Calculated properties

Crystal, Space group, Case, Method, Remark, Result
V_Ge center in the near-interface region of SiO2-on-Si0.75Ge0.25(110) with Si0.75Ge0.25 strained in plane to Si, -, "at a depth of 6.8 Å in the Si0.75Ge0.25 from interface 1, with 1 Ge + 3 Si as nearest neighbors", DFT-HSE06, one site in one model, total spin magnetization in charge state 0 0.00 μB; nearest Si–Si spacing across the vacancy for q = 0 2.80 Å
monoclinic HfO2, P21/c, "S on O's site next to Si on Hf's site, charge +1, spin 1/2, on the O site with 4 Hf at a mean 2.20 Å, about C1 symmetry, nucleus: O with 1 Si at 1.76 Å and 2 Hf at 2.12 to 2.19 Å, 2.62 Å from the atom with the most spin", DFT-HSE06, this charge is never the stable one, ¹⁷O HFC principal value A_ii (lowest in magnitude) -1.62 MHz; ¹⁷O principal hyperfine coupling constant (middle by magnitude) -1.92 MHz; ¹⁷O HFC principal value A_ii (greatest in magnitude) -9.16 MHz; A_iso^core(¹⁷O) 1.70 MHz
"sphalerite-type Al0.75Sc0.25N with Mg and Hf occupying 8.33% and 8.33% of the cation sublattice, respectively", -, "zero stress, one Al28Sc12Hf4Mg4N48 special quasirandom structure (SQS)", r²SCAN+rVV10, -, mean Bader charge on Al atoms 2.48 e; mean Bader charge on Sc atoms 1.86 e; mean Bader charge on Mg atoms 1.69 e; mean Bader charge on Hf atoms 2.28 e; mean Bader charge on N atoms -2.24 e
SiHI2 adsorbate on a tetragonal WSi2(112) slab with Si termination and a pre-existing I adlayer of 5.6 atoms nm⁻², -, 1.24 nm² of surface per periodic cell, rev-vdW-DF2, "this method missed its lab check on clean surfaces; the surface itself rearranges; the layer rearranges into a higher form than its reference, and a lower one may exist; the layer has a lower arrangement that the search missed; may include a further rebuilding of the surface", "energy of formation from HI(g), SiH4(g) and H2(g) -1.30 eV"
gaseous BH2(SMe), -, name: (methanethiolato)borane, G0W0@ωB97X-D3(BJ)//ωB97X-D3(BJ), -, "ionisation energy of occupied level 1, counted from the highest, degenerate levels grouped 10.2 eV; ionisation energy of occupied level 2, counted from the highest, degenerate levels grouped 11.3 eV; ionisation energy of occupied level 3, counted from the highest, degenerate levels grouped 12.5 eV; ionisation energy of occupied level 4, counted from the highest, degenerate levels grouped 13.9 eV; ionisation energy of occupied level 5, counted from the highest, degenerate levels grouped 15.3 eV; ionisation energy of occupied level 6, counted from the highest, degenerate levels grouped 17.0 eV"
Al at the Σ3 (111)[1-10] STGB in bcc W, -, "W-site substitution, solute areal density 5.75 nm⁻²", r²SCAN + Landauer transport, this method missed its lab check on pure metals' clean boundaries; the solute changed the boundary's structure; may not be converged, solute-induced increase in specific grain boundary resistance 1.03 fΩ m²; AR 2.50 fΩ m²; mean electron reflectance 67.9 %; Landauer conductance per unit area 0.2710 ×10¹⁵ S/m²
nickel monosilicide, Pnma, K incorporated on the Si sublattice, optB86b-vdW on r²SCAN geometries, not checked against measurements, "defect formation energy of dissolved K, chemical potentials fixed by bulk K and bulk Si 4.28 eV"
uncoated θ-TaN(0001) whose outermost layer is Ta, -, "ordered monolayer of the phosphonic acid C18H39O3P (R-PO(OH)2 → RPO3H* + ½ H2, R = octadecyl), areal density 3.36 nm⁻², 1-molecule supercell", r²SCAN+rVV10 on rev-vdW-DF2 geometries, not checked against measurements, work function of the unfunctionalized surface 5.24 eV
Al3InP4, P-43m, "Re incorporated on the In sublattice, ordered phase of the alloy", DFT-r2SCAN, the spin is unsure, "local magnetic moment on the Re atom in charge state -1, within its PAW sphere 0.42 μB"
α-cristobalite SiO2(101) with 4.9 single silanols per nm², -, "band of the antisymmetric C-H stretch of CH3 bonded to Si (6 modes per cell) at the reacting site after the step O-H* + SiMe3(NMe2) → O-SiMe3* + HNMe2, 1.6 nm² cell", rev-vdW-DF2, such values missed their lab check in r2SCAN+rVV10; the product may have lower forms, mean harmonic wavenumber weighted by IR intensity 3014 cm-1
bare zinc-blende ZnS(110), -, "etch step CHF3(g) → CHF2 (on 1 S) + F (on 1 Zn) (CHF3 breaking its C-F bond), 1.22 nm² cell", r²SCAN+rVV10, not checked against measurements, "adsorption energy of the reactant in the initial state, negative when bound -0.35 eV; reaction energy referenced to the separated reactants 0.34 eV"
hydroxylated (0001) surface of α-Al2O3 with a bridging OH density of 15.3 nm⁻², -, "C atom (in a molecule with no bond to the surface; bonded to 2 H, N and C) of intact adsorbed (3-aminopropyl)triethoxysilane, adsorbate coverage of 0.73 per nm²", HSE06 ΔSCF on r²SCAN+rVV10 geometries, "its lab check passed, but had no case like this", "C 1s core ionization energy (relative to the vacuum level of the surface with no adsorbate, calibrated using one experimental peak) 290.72 eV"
amorphous indium gallium zinc oxide with an atomic ratio of In:Ga:Zn = 2:1:2, -, "In atom (bonded to 6 O; 3.72 Å from the defect) at an O vacancy (charge 0; the missing O was bonded to 2 In and 1 Ga; nearest metals In at 1.5 Å, In at 2.0 Å, Ga at 2.1 Å, Ga at 3.2 Å and Zn at 3.4 Å)", DFT-r2SCAN, not checked against measurements; a learned potential made the glass; with the core hole its sign may differ, "initial-state In 1s core-level binding energy shift relative to the In average in the defect-free film -0.04 eV; In 1s binding energy shift without final-state effects, relative to the same atom in the absence of the defect 0.12 eV"
M-phase (P21/c) ZrO2 (-111) film with 3 layers of metal ions and vacuum on both sides, -, 4 H2O adsorbed on each surface per 44 Å² cell, r²SCAN+rVV10, not checked against measurements; some molecules are loosely bound and turn easily; sensitive to the arrangement of H; the k-mesh can miss a band edge, ionisation energy on the higher-vacuum-level side 5.66 eV; χ (face with higher E_vac) 1.29 eV
cubic BAs, F-43m, "interstitial Cu, charge +1", PBEsol (partly with r²SCAN force constants) + T-matrix, not checked against measurements, "minimum resonant phonon-scattering frequency, sharp or broad, from the phase shifts δ(ω) 3.2 THz"
the reaction 1/2 [CoCl2]2(g) + 5/6 Si3H8(g) → CoSi2(s) + 1/2 SiCl4(g) + 10/3 H2(g), -, -, RPBE//rev-vdW-DF2, "this method missed its lab check, putting depositions too far uphill", "electronic energy change of the reaction, ΔE -3.20 eV; Gibbs reaction energy at 200 °C, all gases at 1 bar each -4.17 eV; Gibbs reaction energy at 300 °C, all gases at 1 bar each -4.35 eV; Gibbs reaction energy at 400 °C, all gases at 1 bar each -4.53 eV"
missing In atom near the interface of Al2O3 on In0.5Ga0.5As(001) terminated by cations, -, "9.3 Å into the In0.5Ga0.5As from interface 2, the lower cation-terminated (001) face of In0.5Ga0.5As against Al2O3, at a site bonded to 4 As", DFT-HSE06, one site in one model; a metastable level; the defect moves or rebonds away from this site; this method missed its lab check; includes rebonding, "vertical transition level relative to the valence band maximum of In0.5Ga0.5As, q = +3 → +2 0.87 eV; ionic relaxation energy in charge state +2 after a vertical transition from charge state +3 0.46 eV; vertical transition level relative to the valence band maximum of In0.5Ga0.5As, q = +2 → +3 -0.22 eV; ionic relaxation energy in charge state +3 after a vertical transition from charge state +2 0.63 eV; ΔQ between the relaxed geometries of charge states +3 and +2 9.3 amu^½ Å"
V_O–S complex near the a-SiO2/a-InGaZnO4 interface, -, at a depth of 3.3 Å in amorphous InGaZnO4 from interface 1, DFT-HSE06, one site in one model; the glass itself may hold the carrier; the passivant doesn't stay bonded at the defect; includes a wider rearrangement of the stack; an unsure charge correction; this method missed its lab check, "E_t − E_v (+6/0), a-InGaZnO4 2.49 eV"
the reaction Al(CH3)I* → AlI* + CH3* on Al/Cu-terminated θ-CuAl2(101), -, -, harmonic transition-state theory on r²SCAN+rVV10//rev-vdW-DF2, the same calculation in rev-vdW-DF2 missed its lab check on barriers, log10 k_fwd (s⁻¹) at 200 °C 4.3; log10 k_fwd (s⁻¹) at 300 °C 5.6; log10 k_fwd (s⁻¹) at 400 °C 6.5; log10 of the backward rate constant in site⁻¹ s⁻¹ at 300 °C and unit coverages 6.2
amorphous Ga-Zn oxide (Ga:Zn = 1:5), -, "O atom (bonded to 1 Ga and 3 Zn; 3.08 Å from the defect) at an O vacancy holding one H (charge +1; as H on metal; the missing O was bonded to 4 Zn; nearest metals Zn at 1.9 Å, Zn at 2.0 Å, Zn at 2.0 Å, Zn at 2.4 Å and Zn at 3.1 Å)", HSE06 on r²SCAN geometries, such values missed their lab check; a learned potential made the glass, nuclear quadrupole coupling constant C_Q of ¹⁷O 5.58 MHz
a-In-Ga-O (cation ratio In:Ga = 2:1), -, "O atom (neighbours Ga at 1.99 Å (which has 4 O), In at 2.16 Å (5 O), In at 2.20 Å (5 O), In at 2.28 Å (4 O); 3.99 Å from the defect) at an O vacancy (charge 0; the missing O was bonded to 3 In; nearest metals In at 1.7 Å, In at 2.0 Å, In at 2.2 Å, In at 3.2 Å and In at 3.3 Å)", DFT-r2SCAN, not checked against measurements; a learned potential made the glass; with the core hole its sign may differ, "initial-state O 1s core-level binding energy shift relative to the O average in the defect-free film 0.70 eV; O 1s binding energy shift without final-state effects, relative to the same atom in the absence of the defect 0.57 eV"
bixbyite In2O3, Ia-3, "Sn on In's site next to a vacancy of O, on the In site with 6 O neighbours at a mean 2.19 Å, net spin 0 μB at charge +3 and 1 μB at charge +2", DFT-r2SCAN, "one charge is never the lowest (negative U); the pair isn't bound at some charges; the host also self-traps holes; from an extrapolated curve; such barriers missed their lab check, and real ones can be far lower", "ΔE_b for h⁺ capture (Marcus), initial charge state +2 0.54 eV"
amorphous indium gallium zinc oxide with an atomic ratio of In:Ga:Zn = 1:1:4, -, "O atom (bonded to 1 In, 1 Ga and 1 Zn; to 1 In, 2 Ga and 1 Zn without the defect; 2.79 Å from the defect) at interstitial H (charge -1; as a hydroxyl; nearest metals Ga at 2.4 Å, Ga at 2.6 Å, Ga at 2.6 Å, Zn at 2.7 Å and Zn at 2.8 Å)", DFT-r2SCAN, "not checked against measurements; a learned potential made the glass; it may ionize in a larger cell; metals trap two of the electrons, and in HSE06 such forms are almost never as stable as charge +1; includes a lasting rearrangement of the glass; without the cell's charged background, about 0.2 eV higher per unit of positive charge; with the core hole its sign may differ", "initial-state O 1s core-level binding energy shift relative to the O average in the defect-free film -0.48 eV; O 1s binding energy shift without final-state effects, relative to the same atom in the absence of the defect -0.74 eV"
an extra Co atom in amorphous GeSe, -, "charge +1, Fermi level at mid-gap, mean over cells' lowest sites", r²SCAN+rVV10 on r²SCAN geometries, not checked against measurements; a learned potential made the glass; charge or spin leaves the guest in some cells, solution energy referenced to bulk Co -0.01 eV; incorporation energy relative to an isolated Co atom -4.90 eV